| formula | space group | case | method | remark | result |
|---|---|---|---|---|---|
| Si(111) with one F on each top Si atom | - | etch step (*Si)3SiF + FNO(g) → (*Si)2SiF2 + *Si(NO) (FNO breaking the Si-Si back bond), 1.15 nm² surface cell | rev-vdW-DF2//r2SCAN+rVV10 | r2SCAN+rVV10 missed its lab check on barriers; a lower path may exist; a structure isn't fully relaxed; the path was followed in a higher electronic state | transition-state energy relative to the separated reactants -0.27 eV |
| gaseous ZrI2 | - | name: zirconium diiodide | PBE0-D3(BJ)//ωB97X-D3(BJ) | the singlet is spin-contaminated, so the true gap is probably about twice this | singlet–triplet splitting ΔE_ST (singlet minus triplet, no ZPE) 0.17 eV |
| H/Si(110) surface, H-covered everywhere but the reaction site | - | reaction SiH2Cl2(g) → SiHCl2* + H* (dissociative adsorption) at two bonded surface atoms (bare Ge and bare Ge), 1.25 nm² surface cell | r2SCAN+rVV10 | this method missed its lab check on barriers | activation barrier from the adsorbed state 0.61 eV; transition-state energy relative to the separated reactants 0.22 eV; ΔE‡_rev 2.08 eV; E_a,overall (largest energy increase from any state to a later one) 0.61 eV |
| SiO2 in the amorphous state | - | one He atom, at one supercell's bottleneck, ringed by 7 Si and 7 O atoms and centred 2.29 Å from the nearest atom of the empty host, with a closest He–O contact of 2.38 Å | transition-state theory on r2SCAN+rVV10 | not checked against measurements; a learned potential made the glass; uncertain by an order of magnitude or more | common logarithm of that cell's permeation coefficient in mol/(m s Pa) for a dilute gas at 25 °C -16.6; common logarithm of that cell's permeation coefficient in mol/(m s Pa) for a dilute gas at 200 °C -15.3; common logarithm of that cell's permeation coefficient in mol/(m s Pa) for a dilute gas at 400 °C -14.6; common logarithm of that cell's permeation coefficient in mol/(m s Pa) for a dilute gas at 900 °C -13.9 |
| interstitial H near the interface of amorphous HfO2 on amorphous SiO2 | - | 2.5 Å into the amorphous SiO2 from interface 2, bonded to 1 O at charge +1, bonded to 1 Si at charge -1, Fermi level at the VBM of amorphous HfO2, against H2 molecules | HSE06 hybrid DFT | one site in one model; includes a wider rearrangement of the stack; the H stays a proton, with its electrons on the stack's own atoms; not checked against measurements | E_form(q = 0) 1.57 eV |
| product complex (PC) for MoOF4 + HI → MoOF3I + HF (protolysis, gas phase) | - | multiplicity: singlet | r2SCAN-D4//ωB97X-D3(BJ) | not checked against measurements | 298 K enthalpy referenced to the isolated reactants -2.2 kJ/mol |
| amorphous Si3N4 surface with 4.3 NH2 nm⁻² and 4.3 NH nm⁻² | - | reaction N-H* + Ru(PhEt)(Et-chd) → N-Ru(PhEt)(Et-chd·H)* (Ru(PhEt)(Et-chd) = (1-ethyl-1,4-cyclohexadiene)(ethylbenzene)ruthenium), 1.16 nm² supercell | ωB97M-V//r2SCAN+rVV10 | not checked against measurements; its edge-sharing tetrahedra may be unusually reactive; one patch of a glass that a learned potential made; the path runs on past a lower product; the slab has a lower form | reaction energy before product desorption, relative to the separated reactants 0.87 eV |
| a free-standing (-111) film of 8 cation layers cut from monoclinic (P21/c) HfO2 | - | with 4 H2O taken up on each face per 44 Å² cell | one-shot HSE06 on r2SCAN+rVV10 orbitals and geometries | not checked against measurements; some molecules are loosely bound and turn easily; sensitive to the arrangement of H; the k-mesh can miss a band edge | ionisation energy (mean of both faces) 6.22 eV; average electron affinity (EA) of the top and bottom surfaces 0.61 eV; calculated band gap (counting any surface states) 5.62 eV |
| gaseous HfCl4(PH3) | - | name: tetrachloro(phosphine)hafnium | ωB97M-V//ωB97X-D3(BJ) | - | rms radius of the added electron's orbital at the anion equilibrium geometry 2.0 Å |
| Ge vacancy near the interface of pseudomorphic Si0.75Ge0.25 on Si(001) | - | in the Si0.75Ge0.25, 7.6 Å away from interface 1, site bonded to 2 germanium and 2 silicon atoms | HSE06 hybrid DFT | one site in one model | total spin moment in charge state +1 1 μ_B; shortest Si-Ge distance across the vacancy in charge state +1 3.02 Å; largest atomic Hirshfeld spin population, on Ge, charge state +1 0.38 μ_B |
| amorphous In-Ga-Zn-O (In:Ga:Zn = 5:1:6) | - | O atom (bonded to 2 In and 1 Zn; to 2 In and 2 Zn without the defect; 3.51 Å from the defect) at interstitial H (charge -1; as a hydroxyl; nearest metals In at 2.6 Å, In at 2.7 Å, In at 2.7 Å, Zn at 2.8 Å and Ga at 2.9 Å) | r2SCAN meta-GGA | not checked against measurements; a learned potential made the glass; metals trap two of the electrons, and in HSE06 such forms are almost never as stable as charge +1; includes a lasting rearrangement of the glass; without the cell's charged background, about 0.2 eV higher per unit of positive charge; with the core hole its sign may differ | initial-state oxygen 1s core-electron binding energy minus its mean value in the film without defects -0.52 eV; initial-state O 1s core-level binding energy shift relative to the same atom in the defect-free structure 0.03 eV |
| α-Al2O3 | R-3c | Si on Al's site, charge -1 | DFT (PBEsol) | - | d_NN(Si–O) 1.98 Å; distance between Si and its 2nd closest neighboring O atom 1.99 Å; d(Si–O) for the 3rd nearest O atom 2.06 Å; Si–O distance (4th nearest O atom) 2.25 Å; distance from Si to each of its 5th through 6th closest O neighbors 2.31 Å |
| amorphous In-Ga-Zn-O (In:Ga:Zn = 1:2:1) | - | O atom (of a hydroxyl; neighbours Ga at 2.05 Å (which has 5 O), In at 2.15 Å (3 O); H at 0.969 Å; 0.97 Å from the defect) at interstitial H (charge -1; as a hydroxyl; nearest metals Ga at 2.4 Å, In at 2.5 Å, Ga at 3.0 Å, In at 3.3 Å and Ga at 3.3 Å) | r2SCAN meta-GGA | such values missed their lab check; a learned potential made the glass; metals trap two of the electrons, and in HSE06 such forms are almost never as stable as charge +1; includes a lasting rearrangement of the glass | ¹⁷O quadrupole coupling C_Q (eQV_zz/h) -6.46 MHz; quadrupolar asymmetry 0.70 |
| InGaZnO4 (indium gallium zinc oxide) | P2/m | complex formed by N incorporated on the O sublattice and a missing O atom, Ga and Zn ordered in rows, charge +1, Cs symmetry, local vibrational mode: the only one | r2SCAN meta-GGA | - | fraction of the mode's kinetic energy localized on the defect's N atom 0.86; mode KE fraction on one Ga (1.85 Å from defect N) 0.04 |
| Cl-atom loss on electron ionization of gaseous ScCl2(NCO) (products: ScCl(NCO)⁺ + Cl + 2 e⁻) | - | - | PBE0-D3(BJ)//ωB97X-D3(BJ) | not checked against measurements | minimum energy thermochemically required for the reaction at 0 K 12.04 eV |
| amorphous In-Ga oxide (In:Ga = 1:2) | - | O atom (bonded to 1 In and 2 Ga; 2.66 Å from the defect) at interstitial H (charge +1; as a hydroxyl; nearest metals Ga at 2.3 Å, In at 2.5 Å, In at 2.5 Å, Ga at 2.7 Å and Ga at 2.9 Å) | HSE06 on r2SCAN geometries | such values missed their lab check; a learned potential made the glass | ¹⁷O quadrupole coupling C_Q (eQV_zz/h) 5.17 MHz |